First-principles data

Mo(NH2)Cl5* + H* → Mo(NH2)Cl4* + HCl* on the Mo/N-terminated β-Mo2N(001) surface by RPBE//rev-vdW-DF2 (remark: this method puts whole depositions too far uphill) => energy of reaction with all species adsorbed separately -0.86 eV
a-Al2O3 on (-201)-oriented β-Ga2O3, O atom (bonded to 4 Ga at 1.93 to 2.07 Å; 4.6 Å from the defect's centre; 1.6 Å into the β-Ga2O3 from the interface) at an O vacancy (charge +2; 6.0 Å into the β-Ga2O3 from the interface) in a stack by PBEsol ΔSCF on HSE06 geometries (remark: atoms' shifts narrowly missed their lab check; one small model of the interface; the glass has partly ordered) => O 1s core-level shift relative to the mean line in defect-free β-Ga2O3 0.56 eV, initial-state part of the O 1s shift (relative to the mean line inside the β-Ga2O3 without the defect) 0.54 eV, final-state (screening) part of the O 1s shift (relative to the mean line inside the β-Ga2O3 without the defect) 0.02 eV
amorphous InZnO_x (In/Zn = 2/1), O atom (bonded to 1 In and 3 Zn; 2.63 Å from the defect) at an O vacancy with one H 3.3 Å away (charge -1; as H on metal; the missing O was bonded to 3 In and 1 Zn; the metals nearest to the vacant site are In at 1.8 Å, In at 1.9 Å, In at 2.0 Å, In at 3.4 Å and In at 3.5 Å) by r2SCAN (remark: such values missed their lab check; a learned potential made the glass; metals trap two of the electrons, and in HSE06 such forms are almost never as stable as charge +1) => nuclear quadrupole coupling constant C_Q of ¹⁷O 1.70 MHz, ηQ 0.89
(100) germanium with a 2×1 dimer reconstruction and every dimer atom singly Cl-terminated, etch step (*Ge)2(*GeCl)GeCl + H2O(g) + H2O(g) → (*Ge)2(*GeCl)Ge(OH) + HCl(g) + H2O(g) (H2O replacing Cl, with a second H2O as the proton's relay), 1.28 nm² supercell by rev-vdW-DF2//r2SCAN+rVV10 (remark: r2SCAN+rVV10 missed its lab check on barriers; a higher saddle may lie on the way; a lower path may exist; the saddle may be that of another motion) => Ea,rev (from adsorbed products) 0.15 eV
In_i point defect near the interface of a-HfO2 on a-In3GaZn2O8, 0.5 Å inward from interface 1 in amorphous HfO2, bonded to 5 O at q = +3 and to 5 O + 1 Zn at q = +1 by HISS (remark: one site in one model; includes a wider rearrangement of the stack; the defect moves or rebonds away from this site; not converged with the cell's size; the same calculation in HSE06 missed its lab check) => effective electron correlation energy, U_eff, of the defect in charge state +2 -1.97 eV
amorphous InGaZnO_x (In/Ga/Zn molar ratio 3/1/1), In atom (bonded to 6 O; 3.25 Å from the defect) at an O vacancy with one H 2.8 Å away (charge -1; as H on metal; the missing O was bonded to 3 In; the metals nearest to the vacant site are In at 1.6 Å, In at 1.8 Å, In at 2.3 Å, In at 3.2 Å and Ga at 3.6 Å) by LAK on r2SCAN geometries (remark: such values missed their lab check, which had only other elements; a learned potential made the glass; it may ionize in a larger cell; metals trap two of the electrons, and in HSE06 such forms are almost never as stable as charge +1) => ¹¹⁵In nuclear quadrupole coupling constant (C_Q) 183 MHz
hydrogenated amorphous silicon-carbon alloy (a-SiC:H) with 42 at.% H (model composition Si40C44H60), reaction Si-H + HBr → Si-Br + H2 of one molecule with one Si-H bond, one site selected as typical, initial bond length 1.49 Å, attacked Si linked to 2 H and 2 C, leaving-group H to 1 Si by r2SCAN+rVV10 (remark: this method missed its lab check on reaction energies; the glass is a bond-switching model) => ΔGr (byproduct removed to the gas phase, T = 25 °C, pi = 1 bar for every gas) -0.02 eV, ΔGr (byproduct removed to the gas phase, T = 400 °C, pi = 1 bar for every gas) 0.09 eV, ΔGr (byproduct removed to the gas phase, T = 900 °C, pi = 1 bar for every gas) 0.20 eV
adsorbed cyclo[C(CH2CH3)CH2CH2CH2CH] on the Al-terminated NiAl(100) surface by rev-vdW-DF2 (remark: this method missed its lab check) => E_ads (negative if bound) -1.71 eV, formation energy w.r.t. CH4(g) + H2(g) 4.17 eV
amorphous In2O3 (a-In2O3), In atom (bonded to 6 O; 3.95 Å from the defect) at interstitial H (charge -1; as a hydroxyl; nearest metals In at 2.6 Å, In at 2.7 Å, In at 2.7 Å, In at 2.8 Å and In at 2.9 Å) by r2SCAN (remark: such values missed their lab check, which had only other elements; a learned potential made the glass; it may ionize in a larger cell; metals trap two of the electrons, and in HSE06 such forms are almost never as stable as charge +1; includes a lasting rearrangement of the glass) => ¹¹⁵In nuclear quadrupole coupling constant (C_Q) -128 MHz, ηQ 0.05
reaction Ru(cod)(CO)3* → Ru(cyclo[CCH2CH2CHCHCH2CH2CH])(CO)3* + H* on Ru(0001) precovered with 1.3 cod per nm², 1.59 nm² cell, cod: 1,5-cyclooctadiene by harmonic transition-state theory on r2SCAN+rVV10//rev-vdW-DF2 (remark: the same calculation in rev-vdW-DF2 missed its lab check on clean surfaces' barriers; only an estimate, as no saddle converged; may be too fast, as any rise to the separated fragments isn't counted) => base-10 logarithm of the reaction probability per incident gas molecule at 300 °C, if not blocked by the layer 0.0
unsupported 6-cation-layer (010) slab cleaved from ferroelectric o-HfO2 (Pca21), polar axis c, 2×1 cell, bare, doped with 2 N for O and 1 O vacancy per 53 Å² cell, dopants in the middle layers by r2SCAN+rVV10 (remark: not checked against measurements; the doped film is only metastable) => mean N–cation coordination number 4, average bond length d_avg at the N site 2.125 angstrom, average q_Bader(N) -1.66 e, N–N nearest-neighbour separation 3.50 angstrom, smallest separation between nitrogen and a vacant oxygen site 3.89 angstrom, average change in bond vectors far from the dopants 0.11 angstrom
clean Ti(0001), surface Ti atom (bonded to H and 9 Ti, and to O of the adsorbate; level with the adsorbate-free surface's top heavy atom) beside reacted MeOH (split into CH3O (on Ti) and H (on Ti)), θ = 0.84 nm⁻² by r2SCAN on r2SCAN+rVV10 geometries (remark: other products may be lower) => ground-state QTAIM charge of Ti 0.56 e, atoms-in-molecules (AIM) charge on Ti with the core vacancy present and its charge counted -0.15 e
β-Si3N4 (0001) with surface densities of 6.0 nm⁻² for OH and 6.0 nm⁻² for NH, Al atom (bonded to 3 C, and to O of the surface) of intact adsorbed AlEt3, θ = 0.67 nm⁻² by r2SCAN ΔSCF on r2SCAN+rVV10 geometries (remark: its lab check passed, but had no case like this; the surface is metastable, as it has a lower form; its calibration, in a metal, may not carry over) => binding energy Eb of the aluminum 2p3/2 level with respect to the vacuum level of the surface without adsorbates (calibrated to one measured line) 77.51 eV
vapor-phase ligand metathesis of Ga(C2H5)3 with Ga(CH3)3 giving Ga(C2H5)2(CH3) and Ga(C2H5)(CH3)2 by ωB97X-D3(BJ) => reacting Ga-C bond length in reactant 1 1.98 angstrom, Mayer bond order (MBO) of the reactive Ga–C bond in the first reactant 1.01, q_Hirshfeld(Ga) in the first reactant 0.50 e, Ga–C bond length (reacting bond, second reactant) 1.97 angstrom, Ga-C Mayer BO (reacting bond, reactant 2) 1.03, Hirshfeld atomic charge q(Ga) in the second reactant 0.52 e
the reaction AlH2Cl* → AlH2* + Cl* on Al/Cu-terminated θ-CuAl2(101) by r2SCAN+rVV10//rev-vdW-DF2 (remark: this method puts whole depositions too far uphill) => energy of reaction with all species adsorbed separately 0.01 eV
hexagonal GaN, pair made of In replacing Ga and a N interstitial (In(Ga)–N(i)), spin state with total moment 2 μB for defect charge +1 and 1 μB for defect charge 0, metastable form of the defect at charge 0 by DD-r2SCAN (remark: the pair isn't bound at some charges) => (0/+) charge transition level above the VBM 2.29 eV, (0/+) charge transition level below the CBM 1.40 eV
slab of Si0.5Ge0.5(100)-(2×1) with one Cl at each end of every surface dimer, one impact of a neutral 50 eV Ar atom, polar angle 75° from the surface normal, flight line 1.85 Å from Cl 1.9 Å over the top and 1.08 Å from Cl 2.0 Å over the top, slab temperature 0 K, depth = distance below the highest host atom, negative if above by r2SCAN molecular dynamics (remark: one trajectory, not a mean) => instantaneous slab kinetic energy (t = 180.9 fs) 2.58 eV, instantaneous slab kinetic energy (t = 223.9 fs) 2.62 eV, instantaneous slab kinetic energy (t = 559.9 fs) 2.17 eV
amorphous InGaZnO_x (In/Ga/Zn molar ratio 5/1/6), In atom (bonded to 6 O; 2.68 Å from the defect) at interstitial H (charge +1; as a hydroxyl; nearest metals In at 2.5 Å, In at 2.6 Å, In at 2.7 Å, Ga at 2.7 Å and Zn at 3.0 Å) by HSE06 on r2SCAN geometries (remark: such values missed their lab check, which had only other elements; a learned potential made the glass; the sign means little, as η is near 1) => ¹¹⁵In nuclear quadrupole coupling constant (C_Q) -145 MHz
gaseous TaH2Cl, name: chlorodihydridotantalum by binary-encounter-Bethe (BEB) theory on G0W0 levels//ωB97X-D3(BJ) (remark: not checked against measurements) => total EI cross section (8 eV) 0.00981 Å², total EI cross section (10 eV) 0.375 Å², total EI cross section (12 eV) 0.901 Å², total EI cross section (15 eV) 2.57 Å², total EI cross section (20 eV) 5.17 Å², total EI cross section (30 eV) 8.09 Å²
bulk CaF2 (space group Fm-3m), etch reaction CaF2(s) + TMEDA(g) → CaF2(TMEDA)(g) (TMEDA = tetramethylethylenediamine) by RPBE//r2SCAN+rVV10 (remark: only r2SCAN+rVV10 has a lab check's verdict) => overall reaction energy per removed atom 1.94 eV
TaN (space group P-6m2), dissolved Bi, rich limits set by the pure elements or spontaneous vacancies, ignoring other compounds by r2SCAN (remark: this method missed its lab check; this route is in doubt) => equilibrium Ea for Ta-vacancy-assisted diffusion from the ground-state site, Ta-rich 6.70 eV, activation energy for N-vacancy-mediated diffusion at equilibrium under Ta-rich conditions, referenced to the most stable site 10.70 eV, activation energy for Ta-vacancy-mediated diffusion at equilibrium under N-rich conditions, referenced to the most stable site 4.04 eV, equilibrium Ea for N-vacancy-assisted diffusion from the ground-state site, N-rich 18.66 eV
amorphous In-Ga-Zn oxide (In:Ga:Zn = 1:4:1), H atom (neighbours Ga at 1.75 Å (which has 4 O), In at 1.95 Å (4 O); nearest O at 2.61 and 2.79 Å) at an O vacancy holding one H (charge +1; as H on metal; the missing O was bonded to 1 In, 1 Ga and 1 Zn; nearest metals Ga at 1.9 Å, In at 2.2 Å, Zn at 2.2 Å, Ga at 3.4 Å and Ga at 3.6 Å) by LAK on r2SCAN geometries (remark: such values missed their lab check, which had only other elements; a learned potential made the glass) => NQCC C_Q for ²H 0.063 MHz, ηQ 0.21
decomposition of Si2H6* to SiH3SiH2* + H* over silicon-terminated Mo3Si(110) with preadsorbed chlorine (8.9 atoms/nm²), 1.35 nm² surface supercell by harmonic transition-state theory on optB88-vdW//rev-vdW-DF2 (remark: the same calculation in rev-vdW-DF2 missed its lab check on clean surfaces' barriers; an adsorbed state may be short-lived; the layer rearranges into a higher form than its reference, and a lower one may exist; no saddle, and the path may rise further) => log₁₀ of the forward rate constant kf (s⁻¹) at 200 °C -2.8, log₁₀ of the forward rate constant kf (s⁻¹) at 300 °C -0.6, log₁₀ of the forward rate constant kf (s⁻¹) at 400 °C 1.0
gaseous Sn(SiCl3)Cl3, name: trichloro(trichlorosilyl)tin by binary-encounter-Bethe (BEB) theory on G0W0 levels//ωB97X-D3(BJ) (remark: this method missed its lab check) => maximum total EI cross section 25.8 Å²